DFT results

La3CuO6 (lanthanum copper oxide) (space group Cmc21), neutral O vacancy (site 2 of 4), 40-atom cell | HSE06 | calculated energy gap between occupied and unoccupied states 2.025 eV | net spin magnetization integrated over the cell 6 μB | maximum local spin moment 0.952 μB